First-principles data

When the reaction N2H4* → 2 NH2* on Rh(211) precovered with 1.7 acac per nm² (1.78 nm² cell, acac: acetylacetonate) is calculated with rev-vdW-DF2, the nitrogen–nitrogen distance in the transition structure (bond being broken) is 1.92 angstrom, the modulus of the imaginary harmonic frequency of the transition structure on a rigid slab is 321 cm⁻¹, the transition-state net Bader charge of the adsorbate is -0.02 e and the ZPE difference between transition state and initial state is -0.14 eV.